DFT (PBEsol) predicts that a neutral vacancy on the O sublattice (1-fold site) in a sheet of CoTeMoO<sub>6</sub> (calculated in a cell of 36 atoms) (remark: not the ground state; doubtful) has a VBM depth below vacuum of 5.02 eV.
hybrid DFT (HSE06) gives the (110) surface of wolframite-type ScTaO4 [P2/c] (11.0 Å film) a VBM depth below vacuum of 7.46 eV.
hybrid DFT (HSE06) predicts that a two-dimensional (2D) nanosheet of rhombohedral chromic chloride [R-3] (2 layers) has a VBM depth below vacuum of 8.43 eV.
DFT (r2SCAN) gives a (11-20) slab of BaF$_6$Os [R-3m] (3.8 Å film) a VBM depth below vacuum of 5.29 eV.
DFT (PBEsol) gives a (1 0 0) slab of CsF$_5$Pb$_2$ [I4/mmm] (9.4 Å film) (remark: doubtful: the cells may differ in a second way, such as a distortion that only some of them made, so their differences needn't come from the stated change) a VBM depth below vacuum of 5.66 eV.
MS-PBEl gives a (1 1 0) slab of FrInO$_2$ [I-42d] (6.7 Å film) a VBM depth below vacuum of 4.21 eV.
hybrid DFT (HSE06) predicts that the (11-20) surface of BaSnO3 [R-3] (11.4 Å film) has a VBM depth below vacuum of 6.52 eV. When BaSnO3 (Pm-3m) is measured, the ionisation energy is 7.01 eV.
hybrid DFT (HSE06) gives a (0 0 1) slab of IrPTe [P2$_1$3] (6.0 Å film) a VBM depth below vacuum of 5.30 eV.